- Cu2ThP2 in P-3m1: r²SCAN electronic permittivity 21.17